First-principles data

According to LDA, InGa4Al2P7 in R3m (remark: doubtful: it includes the strain energy of another functional's geometry) has a formation energy from the elements of -0.44 eV atom⁻¹. According to vdW-DF3-opt1, AlSeI in C2/m has a formation energy from the elements of -0.93 eV atom⁻¹.